ωB97M-V//ωB97X-D3(BJ) run on SiF2⁺ formation from gas-phase SiF2Br (e⁻ + SiF2Br → SiF2⁺ + Br + 2e⁻) (remark: not checked against measurements) finished: thermochemical reaction threshold ΔE(0 K) = 12.48 eV
CCSD(T)//ωB97X-D3(BJ) run on the gas-phase dissociative ionization e⁻ + PdBr2 → PdBr⁺ + Br + 2 e⁻ (remark: not checked against measurements; includes a large, rough spin-orbit shift) finished: thermochemical reaction threshold ΔE(0 K) = 11.21 eV
ωB97M-V//ωB97X-D3(BJ) run on gas-phase ion-pair formation e⁻ + SiMe2(OH)2 → SiMe(OH)2⁺ + CH3⁻ + e⁻ (remark: not checked against measurements) finished: thermochemical reaction threshold ΔE(0 K) = 10.26 eV
B2GP-PLYP-D3(BJ)//ωB97X-D3(BJ) run on CHBr2⁻ + Br dissociation channel of electron attachment to an isolated CHBr3 molecule (remark: not checked against measurements) finished: thermochemical reaction threshold ΔE(0 K) = 0.89 eV